Calculated properties

| compound | symmetry | case | method | remark | result |
|---|---|---|---|---|---|
| WMoSSe3 | P21/m | - | r²SCAN+D3(BJ) | - | calculated smallest direct gap 1.449 eV |
| Ag$_{3}$AsO$_{3}$ | R3c, rhombohedral | +1.5% biaxial strain in the (0001) plane | AM05 | - | electron effective mass 1.17 electron masses |
| AuIn$_{2}$ | Pnma, orthorhombic | +2% biaxial strain in the (010) plane, other dimensions held | PET-MAD-S 1.6 (machine-learned potential) | - | energy relative to the unstrained cell 6.270 meV/atom; mean in-plane stress, positive in tension 2.118 GPa |
| In$_{3}$P$_{2}$Sb | I4/mmm, tetragonal | at 2 GPa | vdW-DF2 | - | calculated band gap 0.00 eV |
| Co3AlNi4 | P2/m | - | DFT-PBEsol | - | formation energy -0.14 eV per atom |
| In$_{4}$N$_{2}$PAs | P3m1, trigonal | - | DFT (LDA) | - | density of states within about 0.2 eV of the Fermi level 0.148 states/eV per atom |
| TaTi$_{3}$P$_{4}$ | C2, monoclinic | at 16 GPa | DFT (r2SCAN) | - | volume 14.3 Å³ per atom |
| CrNi$_{3}$Al$_{2}$ | Cmmm, orthorhombic | - | SevenNet-0 (machine-learned potential) | - | volume 12.0 Å³ per atom |
| PtCo$_{2}$PdNi$_{4}$ | Pmmm, orthorhombic | -0.5% uniaxial strain along [100] | PBEsol+DMFT | - | largest lasting moment of a d shell in the paramagnet 1.502 μB; largest instantaneous moment of a d shell 1.846 μB; mass enhancement of the quasiparticles 3.144 |
| Nb$_{3}$TaVN$_{5}$ | Cm, monoclinic | +1% biaxial strain in the (001) plane | PET-OMAD-S (machine-learned potential) | - | energy relative to the unstrained cell 3.713 meV/atom; mean in-plane stress, positive in tension 5.829 GPa |
| 2H-LiTaSe$_{2}$ | - | - | HSE06@PBE | - | calculated band gap 0.97 eV |
| Pb$_{2}$FeTaO$_{6}$ | P4/mmm, tetragonal | -3.6% biaxial strain in the (110) plane | MS2 | not the ground state | calculated band gap 0.00 eV |